DFT results

According to r2SCAN, TlLa(CO₃)₂ [No. 15] has a r2SCAN band gap without spin-orbit coupling of 4.88 eV.
At the r2SCAN level, Sr₂Pd(OH)₈ [No. 14] shows a r2SCAN band gap without spin-orbit coupling of 2.58 eV.
At the r2SCAN level, C13H11AgClN3 [P-1] shows a r2SCAN band gap without spin-orbit coupling of 2.43 eV.
According to r2SCAN, C₁₂H₁₉N₃O₃ [No. 4] has a r2SCAN band gap without spin-orbit coupling of 4.45 eV.
At the r2SCAN level, Cs₂RbCd₂Br₇ [No. 139] shows a r2SCAN band gap without spin-orbit coupling of 2.17 eV.
At the r2SCAN level, Li₂CuH₃ [No. 15] shows a r2SCAN band gap without spin-orbit coupling of 2.03 eV.
At the r2SCAN level, C14H18F2N6O6 [P-1] shows a r2SCAN band gap without spin-orbit coupling of 3.68 eV.
At the r2SCAN level, Ba₂MgHfS₅ [No. 36] shows a r2SCAN band gap without spin-orbit coupling of 1.57 eV.
According to r2SCAN, LaBiS₃ [No. 11] has a r2SCAN band gap without spin-orbit coupling of 1.62 eV.
At the r2SCAN level, SnH₅C₂PO₃ [No. 9] shows a r2SCAN band gap without spin-orbit coupling of 4.39 eV.
At the r2SCAN level, TlTaOCl4 [C2] shows a r2SCAN band gap without spin-orbit coupling of 2.44 eV.
According to r2SCAN, FrSbO3 [R-3] has a r2SCAN band gap without spin-orbit coupling of 3.27 eV.